GaCu2Mg in I-4m2 by SCAN → average DOS within approximately ±0.2 eV of the Fermi level 0.292 states/eV per atom, average Fermi velocity 8.992 10⁵ m/s
Ga7Ti in Fm-3m, +0.5% (001) biaxial strain by LDA → average DOS within approximately ±0.2 eV of the Fermi level 0.543 states/eV per atom
MoHf8 in I4/mmm by GAM → average DOS within approximately ±0.2 eV of the Fermi level 1.646 states/eV per atom
T′-La2CuO4 in I4/mmm, +1.2% shear strain between [100] and [001] by r2SCAN → average DOS within approximately ±0.2 eV of the Fermi level 0.107 states/eV per atom, E_strain 0.296 meV atom⁻¹, stress in shear 0.562 GPa